With HSE, we obtain for the (100) surface of monoclinic Sr<sub>2</sub>AlGeP [P2<sub>1</sub>/m] (terminated by SrP over Sr, from the bulk band edges) an electron affinity of 2.53 eV.

With HSE, we obtain for the (001) surface of HfZrO4 [P-4m2] (ending in O over Hf, from the bulk band edges) an electron affinity of 3.10 eV.

Calculations on the (110) surface of monoclinic AgGeTaO<sub>5</sub> [C2/c] (terminated by O over AgGe, from the bulk band edges) with HSE yield an electron affinity of 3.59 eV.

With HSE, we obtain for the (001) surface of SrGaH5 [Pnma] (ending in Sr over 2 H, from the bulk band edges) an electron affinity of 0.50 eV.

With HSE, we obtain for the (110) surface of ZnSiAsP [I212121] (ending in ZnSiP2 over ZnSiAs2, from the bulk band edges) an electron affinity of 3.84 eV.

With HSE, we obtain for the (311) surface of cubic Sr<sub>2</sub>MnZrO<sub>6</sub> [Fm-3m] (terminated by 2 O (out of SrO<sub>3</sub>) over Zr, from the bulk band edges) an electron affinity of 3.83 eV.

With HSE, we obtain for the (101) surface of KAlTe2 [I4/mcm] (ending in Te over KAl, from the bulk band edges) an electron affinity of 2.87 eV.

Calculations on the (0001) surface of rhombohedral Sn<sub>2</sub>O<sub>3</sub> [R-3] (terminated by Sn over 3 O, from the bulk band edges) with r²SCAN+rVV10 yield an electron affinity of 2.64 eV.

With HSE, we obtain for the (130) surface of orthorhombic AgNiF<sub>3</sub> [Cmcm] (terminated by Ag over F, from the bulk band edges) an electron affinity of 3.39 eV.

Calculations on the (103) surface of rorisite (CaClF) [P4/nmm] (ending in CaCl over F, from the bulk band edges) with HSE yield an electron affinity of 0.72 eV.

With r²SCAN, we obtain for the (01-12) surface of rhombohedral K<sub>2</sub>SrNb<sub>6</sub>Cl<sub>18</sub> [R-3] (terminated by K over 2 Cl, from the bulk band edges) an electron affinity of 3.62 eV.

With r²SCAN, we obtain for the (101) surface of RbUO3Cl [P21/m] (ending in Cl (out of UCl) over O, U (out of UCl) and O, from the bulk band edges) an electron affinity of 5.42 eV.